First-principles data

formula	space group	system	theory	remark	result
ZnMoPt6	P4/mmm	-	HSE12	-	calculated bandgap 0.00 eV
cubic TiRuTe	F4̄3m, No. 216	using the ZrRuTe cell parameters	HSE06	-	calculated E_g (direct) 1.268 eV
beta-cristobalite SiO₂	I4̄2d, No. 122	-	r²SCAN	-	lowest zone-centre optic mode frequency (negative when imaginary) 140.3 cm^-1
tetragonal CaGaIn₅	P4/mmm, No. 123	-	rSCAN	doubtful: it includes the strain energy of another functional's geometry	ΔE_f -0.20 eV atom⁻¹